Calculated properties

crystal; symmetry; method; remark; alloy formation enthalpy from the Fm-3m parent compounds Fr2ScAgCl6 and K2ScAgCl6 [meV/atom]
FrKScAgCl6; F-43m; MS1; doubtful: the cell and its end members may not have kept one structure; 2.946